* Al2Te2Se [Imm2]: r²SCAN+rVV10 rms displacement along one axis at 0 K (Al) 0.055 Å, rms displacement along one axis at 0 K (Te) 0.041 Å, rms displacement along one axis at 0 K (Se) 0.050 Å
* HfZr3S8 [R-3m]: HSE06 with spin–orbit coupling undoped Seebeck coefficient (900 K) -207 μV/K
* C5H5N2NaO4 [P-1]: r²SCAN with spin–orbit coupling undoped carriers of each sign (900 K) 4.9e+15 per cm³
* Mg2TeS [R3m]: r²SCAN with spin–orbit coupling undoped Seebeck coefficient with scattering by density of states (900 K) -966 μV/K
* Sn2PtFeTa2 [I-42d]: HSE06 hybrid DFT electronic permittivity 18.0, refractive index 4.24, birefringence 0.026, reflectance below the gap 0.382, electronic polarisability 22.9 Å³ per formula unit
* SnAl4S7 [Pc]: r2SCAN meta-GGA highest phonon frequency 527 cm-1, highest longitudinal phonon frequency at gamma 527 cm-1, mean phonon frequency 264 cm-1, Debye temperature of the mean phonon frequency 507 K, widest phonon gap 22 cm-1, zero point energy 49.2 meV/atom
* CrSnMoO6 [P42nm], at 300 K: r²SCAN+U lattice thermal conductivity 23 W/(m K), isotopically pure lattice thermal conductivity 24 W/(m K), lattice thermal conductivity in 100 nm grains 11 W/(m K), lattice thermal diffusivity 8.5 mm²/s, isochoric heat capacity 2.72 MJ/(m³ K), heat capacity weighted anharmonic linewidth percent of frequency 0.91
* Ba6TeSe2S3 [C2/m]: r²SCAN with spin–orbit coupling undoped conductivity over relaxation time (best conducting, 900 K) 5.6e-05 ×10¹⁸ per Ω m s, undoped conductivity over relaxation time (second, 900 K) 4.3e-05 ×10¹⁸ per Ω m s, undoped conductivity over relaxation time (third, 900 K) 3.4e-05 ×10¹⁸ per Ω m s